α-cristobalite SiO2(101) with 4.9 single silanols per nm², band of the O-H stretch of hydrogen-bonded OH bonded to Si (one mode per cell) at the reacting site before the step O-HfCl3* + glycol → O-HfCl2(OCH2CH2OH)* + HCl (earlier: HfCl4 binds at O-H and loses Cl as HCl), 1.6 nm² cell by rev-vdW-DF2 (remark: not checked against measurements) -> out-of-plane IR intensity per cell 120 km/mol